First-principles data

| Formula | Space group | System | Functional | Remark | Result |
|---|---|---|---|---|---|
| the aqueous conversion of [Bi(NH2OH)2(H2O)6]³⁺ (distorted dodecahedral, singlet, ligand bound by 2 O on N, protonated at amine N ×2) to [Bi(NH2OH)2(H2O)5]³⁺ (capped trigonal prismatic, singlet, ligand bound by 2 O on N, protonated at amine N ×2) | - | balanced by liquid water; ligand, in any protonation state: hydroxylamine | LC-ωPBE-D3(BJ)/SMD//B3LYP-D4 with no outer waters | not checked against measurements | standard ΔG at 25 °C -9.0 kJ mol⁻¹ |
| initially clean Al(110) with 13.3 F atoms added per nm² | - | recoil ejection of AlF from the surface, 12.36 eV outward recoil normal to the surface applied to all of AlF including shared ligands, one trajectory, 1 Al-Al, 5 Al-F, 1 F-Al bonds to the surface, Al 2.37 Å below the highest atom, A = 0.90 nm², T = 0 K | r²SCAN molecular dynamics | - | sum of the sphere-projected local magnetic moments on the AlF at 103 fs 0.00 μ_B; sum of the sphere-projected local magnetic moments on the AlF at 129.15 fs 0.00 μ_B |
| beta-Si3N4 (0001) surface bearing 6.0 NH2 and 6.0 NH per nm² | - | etch step (*N)2(*NH)Si(NH2) + HF(g) → (*N)(*NH)SiF(NH2) + *NH (HF breaking the Si-N back bond (to *N)), 1.50 nm² slab cell | HSE06-D3(BJ)//r²SCAN+rVV10 | not checked against measurements | energy of reaction, separated reactants to product 0.14 eV; reaction energy ΔE = E(product) − E(separated reactants), most favorable site found -0.21 eV |
| α-cristobalite SiO2(101) with 4.9 single silanols per nm² | - | reaction O-SiH2(SiH3)* + H2O → O-SiH2(OH)* + SiH4 (co-reactant's ligand exchange; following O-H* + Si3H8 → O-SiH2(SiH3)* + SiH4; the grafted Si is bonded to one O of the surface), 1.63 nm² cell | r²SCAN+rVV10 | - | product bond length r(Si–O) for the newly formed bond 1.64 Å |
| Si₂Ge-back-bonded Ge dangling bond near the interface of SiO2 with strain-free Si0.25Ge0.75(001) | - | 0.9 Å into the Si0.25Ge0.75 from interface 1, total charge 0, reaction: Ge-H + H′2 → Ge-H′ + HH′ | RPBE | one path at one site in one model; the products have a lower arrangement; the same calculation in HSE06 missed its lab check | relative energy of the final state (zero = neutral passivated site alone + H2 gas) 1.02 eV |
| oxygen vacancy (V_O) close to the interface between amorphous La2O3 and amorphous SiO2 | - | d = 4.6 Å from interface 2 into a-SiO2, local coordination 2 × Si | HSE06 | one site in one model; this method missed its lab check | effective correlation energy U for defect charge q = -1 -0.24 eV |
| non-crystalline Ga-Zn oxide of metal composition Ga:Zn = 2:1 | - | O atom (bonded to 2 Ga and 1 Zn; 3.02 Å from the defect) at an O vacancy (charge +2; the missing O was bonded to 2 Ga and 2 Zn; nearest metals Ga at 2.2 Å, Zn at 2.4 Å, Ga at 2.4 Å, Zn at 2.7 Å and Zn at 2.8 Å) | r2SCAN | not checked against measurements; a learned potential made the glass; without the cell's charged background, about 0.2 eV higher per unit of positive charge; with the core hole its sign may differ | initial-state O 1s core-level binding energy shift relative to the O average in the defect-free film 0.15 eV; defect-induced initial-state shift in the O 1s binding energy of the same atom 0.12 eV |
| a single H adatom on bare RuAl(110) | - | - | transition-state theory on r²SCAN+rVV10 with rev-vdW-DF2's prefactor | this method missed its lab check on barriers; the program warned about an electronic state; the slab's magnetism may be an artefact | adatom hop rate per path along the easy diffusion direction at 25 °C 4.9e+06 s⁻¹; adatom hop rate per path along the easy diffusion direction at 100 °C 1e+08 s⁻¹; adatom hop rate per path along the easy diffusion direction at 250 °C 3.6e+09 s⁻¹; adatom hop rate per path along the easy diffusion direction at 400 °C 2.6e+10 s⁻¹ |
| SiH2CH3 adsorbed on Ru/Si-terminated CsCl-type RuSi(110) precovered with 3.1 PF3 per nm² | - | slab cell with a surface area of 0.97 nm² | rev-vdW-DF2 | - | closest Si(ads)–Ru(surf) contact 2.41 Å; nearest-neighbour distance from adsorbate Si to surface Si 2.90 Å; closest H(ads)–Ru(surf) contact 1.76 Å; internal C-H bond length of the adsorbate 1.10 Å; internal C-Si bond length of the adsorbate 1.88 Å; longest intra-adsorbate Si-H bond length 1.69 Å |
| c-SrTiO3:Ce (Pm-3m) with Ce_Ti on 12.5% of Ti sites, 2.1×10²¹ cm⁻³ | - | neutral dopants on a regular lattice, r2SCAN cell of the dopant-free crystal, SOC off | TASK on r²SCAN geometries | not checked against measurements; forms that distort the whole host were lower | Ω_cell × rms electron–dopant matrix element Mkk′ for k and k′ 0.80 Å⁻¹ apart at 0.09 eV from the band edge 140 eV Å³ |
| bare Ge(100) in the p(2×2) buckled-dimer reconstruction | - | surface Ge atom (bonded to 3 Ge, and to O of the adsorbate; 0.6 Å below the adsorbate-free surface's top heavy atom; one of 2 alike) beside intact adsorbed O3, at a coverage of 0.78/nm² | r²SCAN+rVV10 | at best metastable, as a reacted form is lower | shortest Ge–Ge bond length 2.45 Å; max. Ge-Ge bond distance 2.47 Å; substrate–adsorbate bond distance d(Ge–O) 1.86 Å |
| Aurivillius-phase strontium bismuth tantalate | Cmc2_1 | iridium substitutional on strontium (Ir_Sr) | HSE06 | - | ZPL position for electron capture by a center of charge +2 2.44 eV; relaxation energy E_rel (electron capture, initial charge +2) 1.42 eV; average vibrational quantum for electron capture by a centre of charge +2 58 meV; classical electron capture barrier for charge state +2 0.18 eV; emission peak energy for radiative electron capture in charge state +2 1.02 eV; PL band width W(300 K) for electron capture by the +2 state 0.75 eV |
| hexagonal lanthanum oxide | P-3m1 | antimony substitutional on lanthanum (Sb_La), charge state -1, total spin 1/2, point group approx. Cs | r²SCAN on HSE06 geometries | this charge is never the stable one | total net spin on lanthanum atoms 0.12 electrons; total net spin on oxygen atoms 0.43 electrons; total net spin on antimony atoms 0.45 electrons |
| non-crystalline In-Zn oxide of metal composition In:Zn = 1:2 | - | O atom (neighbours Zn at 2.00 Å (which has 4 O), In at 2.13 Å (5 O), In at 2.19 Å (6 O), In at 2.20 Å (5 O)), quenched structure 4, no defects, broadening of 1 eV, energy axis shifted so the ZnO peak matches experiment | r²SCAN with half a core hole | such values missed their lab check; a learned potential made the glass | leading-edge position of the O K-edge XAS at σ_abs = 0.25 Mb 531.49 eV; center of mass of the O K-edge XAS spectrum between 528 and 548 eV 538.64 eV; O K-edge XAS peak position (1st of 3 peaks) 533.4 eV; energy of the 2nd of 3 peaks in the O K-edge XANES 536.8 eV; E_peak (O K-edge absorption, peak 3 of 3) 539.5 eV |
| polar orthorhombic (Pca21) HfO2 with Sr on 6.25% of the cation sites and compensating vacancies on 3.12% of the O sites | - | (111) film at -2% biaxial strain, one quasi-random Hf30Sr2O62 cell, uniform polarization reversal with the polar and spacer layers swapping roles | r²SCAN+rVV10 | this method missed its lab check; real films switch at far lower fields | ideal coercive field from the steepest point of the switching energy profile, forward 7.3 MV/cm; intrinsic coercive field from the maximum slope of the switching path, backward 4.9 MV/cm |
| wz-GaN with a cation-site Gd concentration of 33.3% | - | (0001) film under 0% biaxial strain, one quasirandom Ga32Gd16N48 supercell, lowest of the unconstrained polarization-reversal paths found, 48 f.u. reversed | r²SCAN+rVV10 | 4f levels left out | V/N_cation at the transition state 27.50 Å³; c/a ratio in the transition-state geometry 1.610; calculated Eg (at the transition state) 1.77 eV |
| clean Ru(0001) | - | band of the symmetric N-C stretch of CH3 bonded to N (4 modes per cell) at the reacting site after the step Ti(NMe2)4 → Ti(NMe2)3* + NMe2*, 1.0 nm² per periodic cell | rev-vdW-DF2 | the product may have lower forms | average length of the bonds undergoing the stretching vibration 1.464 Å |
| (2×1)-reconstructed Si(100) surface with one Si–OH and one Si–H per dimer, all Si–OH on the same side of the row | - | O atom (in C3HCoNO4; bonded to N, and to Si of the surface) of reacted Co(CO)3(NO) (turned into C3HCoNO4 (with H from the slab, on Si)), at a coverage of 0.85/nm² | HSE06 ΔSCF on r²SCAN+rVV10 geometries | not checked against measurements; the surface is metastable, as it has a lower form; other products may be lower; less sure, as electrons probably drifted into a level that the hole pulls down | O 1s core-level shift (CLS) from the line of O bound to N in gas-phase Co(CO)3(NO) -3.39 eV |
| rutile titanium dioxide | - | ruthenium substitutional on titanium (Ru_Ti), charge 0, spin 1, about D2h symmetry, nucleus: Ru with 6 O at 1.94 to 2.00 Å, part of the defect and with the most spin | HSE06 | - | spin density integrated over the atom's Voronoi cell 1.513 electrons; s-projected spin magnetization within the atom's PAW sphere 0.006 electrons; net p-electron spin within the atom's projector augmented-wave sphere 0.005 electrons; d contribution to the site's PAW-sphere spin magnetisation 1.482 electrons; f-orbital spin population in the atom's PAW sphere 0.001 electrons |
| rhodium | Fm-3m | (111) cleavage through a layer of substitutional Pb on Rh sites, 4.0 Pb atoms/nm² (1 per 4 primitive surface cells), charge-neutral supercell, cleaved between atomic layers 2.19 Å apart | r2SCAN | not checked against measurements; r2SCAN probably overstates the clean faces' magnetism | energy per unit cross-sectional area to cleave into two relaxed surfaces 3.09 J/m² |
| m-zirconia | - | silicon–vacancy complex (Si_Zr–V_O), charge -1, spin 1/2, on the O site with 3 Zr at a mean 2.09 Å, about C1 symmetry, nucleus: Si with 2 O at 1.69 to 1.72 Å and 1 Zr at 2.77 Å, part of the defect and with the most spin | PBEsol on HSE06 geometries | the isotropic part lacks core polarization | ²⁹Si Fermi contact term -617 MHz; anisotropic ²⁹Si hyperfine constant b (A∥ = a + 2b) -53.2 MHz |
| N on O's site near the interface of amorphous HfO2 on amorphous InGaZn4O7 | - | 2.8 Å into the amorphous HfO2 from interface 2, at a site bonded to 3 Hf + 1 Zn | HISS | one site in one model; includes a wider rearrangement of the stack; not converged with the cell's size; the same calculation in HSE06 missed its lab check | effective correlation energy U for defect charge q = +4 0.64 eV; effective correlation energy U for defect charge q = +3 -0.99 eV; effective correlation energy U for defect charge q = +2 0.70 eV; effective correlation energy U for defect charge q = +1 0.39 eV; effective correlation energy U for defect charge q = 0 -0.73 eV |
| step in which adsorbed MoF5 and adsorbed SiH3 react to give adsorbed MoF4 and adsorbed SiH3F on Si-terminated Mo5Si3(110) | - | - | harmonic transition-state theory on RPBE//rev-vdW-DF2 | - | log10 of the forward rate coefficient in s⁻¹ per surface site at 200 °C, for unit coverages of the reactants -2.8; log10 of the forward rate coefficient in s⁻¹ per surface site at 300 °C, for unit coverages of the reactants 0.0; log10 of the forward rate coefficient in s⁻¹ per surface site at 400 °C, for unit coverages of the reactants 2.1; log10 kb (s⁻¹ per site, unit coverages) at 300 °C -2.6 |
| monoclinic hafnium oxide | P2_1/c | calcium–fluorine complex (Ca_Hf–F_O), charge 0, spin 1/2, on the O site with 3 Hf at a mean 2.08 Å, about C1 symmetry, nucleus: O with 1 O at 2.13 Å and 4 Hf at 2.21 to 2.34 Å, 2.13 Å from the atom with the most spin | r²SCAN on HSE06 geometries | this charge is never the stable one | e²qQ/h for ¹⁷O -5.58 MHz; spin density integrated over the atom's Voronoi cell 0.354 electrons |
| Si2Cl6 adsorbed on Si-terminated Mo3Si(110) precovered with 3.0 N(CH3)2 per nm² | - | 1.35 nm² cell | r²SCAN+rVV10//rev-vdW-DF2 | the same calculation in rev-vdW-DF2 missed its lab check on clean surfaces | adsorption energy ΔE_ads (exothermic negative) -0.49 eV |
| antipolar Pbca-ZrO2 with 6.25% of the host cations replaced by thulium and 1.56% of the oxygen sites left vacant to compensate | - | cell and ions relaxed to zero stress, single Zr30Tm2O63 SQS cell | HSE06 on r²SCAN+rVV10 geometries | not checked against measurements; 4f levels left out | calculated Eg (counting any defect levels) 4.92 eV |
| the reaction Al(CH3)F* → AlF* + CH3* on Al-terminated D023-ZrAl3(110) | - | - | rev-vdW-DF2 | this method missed its lab check; the top lies below the separated reactants or products | Ea from the adsorbed reactant 0.52 eV |
| gaseous WHCl5 | - | name: pentachlorohydridotungsten | binary-encounter-Bethe (BEB) theory on G0W0 levels//ωB97X-D3(BJ) | not checked against measurements | total EI cross section (100 eV) 21.5 Å²; total EI cross section (200 eV) 16.6 Å²; total EI cross section (500 eV) 9.49 Å²; total EI cross section (1000 eV) 5.69 Å² |
| an extra Be atom in amorphous Ta75Si25 | - | relaxed from the largest voids, mean over sites | r2SCAN | not checked against measurements; a learned potential made the glass | insertion energy relative to bulk Be 0.13 eV |
| MeCp adsorbed on Ir(100) | - | - | rev-vdW-DF2 | - | closest C(ads)–Ir(surf) contact 2.15 Å; max. C-C bond length (adsorbate) 1.51 Å |
| a-InGaZnO (In:Ga:Zn = 3:2:1) | - | O atom (bonded to 1 In and 2 Zn; 3.25 Å from the defect) at interstitial H (charge -1; as H on metal; nearest metals Ga at 1.6 Å, In at 2.3 Å, Zn at 2.7 Å, In at 2.8 Å and In at 3.3 Å) | LAK on r²SCAN geometries | such values missed their lab check; a learned potential made the glass; usually not the lowest form at this charge | nuclear quadrupole coupling constant C_Q of ¹⁷O 5.93 MHz |
| α-alumina | - | carbon–chlorine complex (C_Al–Cl_O), lowest-energy configuration for each charge state | r2SCAN | not checked against measurements | (+1/0) charge transition level above the VBM 3.84 eV; linear pressure coefficient of ε(+1/0) − E_VBM 8 meV/GPa; d(EC − ET)/dp, +1/0 level 42 meV/GPa |